Computed values

- SrInF5 (C2/c), holes: r2SCAN + SOC (remark: The holes are so heavy that they may hop rather than move in bands, which the calculation assumes) Seebeck coefficient at 900 K (doping 1e+18 per cm³) 910 μV/K, Seebeck coefficient at 900 K (doping 1e+19 per cm³) 712 μV/K, Seebeck coefficient at 900 K (doping 1e+20 per cm³) 514 μV/K, Seebeck coefficient at 900 K (doping 1e+21 per cm³) 316 μV/K
- Sr2ZnSi2O7 (P-421m), at 600 K: r²SCAN lattice thermal conductivity within one 100 nm grain (a) 1.4 W/(m K), lattice thermal conductivity within one 100 nm grain (b) 1.4 W/(m K), lattice thermal conductivity within one 100 nm grain (c) 1.1 W/(m K)
- orthorhombic BaSrAl4O8 (No. 44): r²SCAN volume 13.8 Å³ per atom
- monoclinic FeNiAs (No. 6): r²SCAN net moment 0.00 μB per atom
- tetragonal NbW6Mo (No. 123): r²SCAN phonon energy below which half of the resistivity at 77 K lies 20 meV
- rhombohedral KLi6TaO6 (No. 166): r²SCAN cohesive energy with spin-orbit coupling 4.88 eV/atom
- Sr4Sn4O11 (P1), holes: HSE06 + SOC Seebeck coefficient at 600 K (doping 1e+18 per cm³) 604 μV/K, Seebeck coefficient at 600 K (doping 1e+19 per cm³) 406 μV/K, Seebeck coefficient at 600 K (doping 1e+20 per cm³) 210 μV/K, Seebeck coefficient at 600 K (doping 1e+21 per cm³) 47 μV/K
- rhombohedral Ba3In(BO3)3 (No. 148), electrons as charge carriers: HSE06 + SOC Seebeck coefficient at 300 K (doping 1e+18 per cm³) -432 μV/K, Seebeck coefficient at 300 K (doping 1e+19 per cm³) -239 μV/K, Seebeck coefficient at 300 K (doping 1e+20 per cm³) -84 μV/K, Seebeck coefficient at 300 K (doping 1e+21 per cm³) -14 μV/K
- orthorhombic SrSi2O5 (No. 64), T/K = 600: r²SCAN median speed (heat carriers along the worst direction) 3.0 km/s, median lifetime (heat carriers along the worst direction) 4.5 ps
- orthorhombic YAsTe (No. 62), electrons as charge carriers: HSE06 + SOC Seebeck coefficient at 900 K (doping 1e+18 per cm³) -42 μV/K, Seebeck coefficient at 900 K (doping 1e+19 per cm³) -42 μV/K, Seebeck coefficient at 900 K (doping 1e+20 per cm³) -47 μV/K, Seebeck coefficient at 900 K (doping 1e+21 per cm³) -54 μV/K
- YIr2Si2 (I4/mmm): r²SCAN plasma energy 4.5 eV, root mean square Fermi speed 0.56 ×10⁶ m/s, coupling weighted logarithmic mean phonon energy 21 meV, coupling weighted root mean square phonon energy 30 meV, lambda times mean square phonon energy 300 meV², phonon energy below which half of lambda lies 17 meV
- trigonal MnPd2O6 (No. 162), T/K = 300: r2SCAN+rVV10 median speed (heat carriers along the best direction) 3.7 km/s, median lifetime (heat carriers along the best direction) 26 ps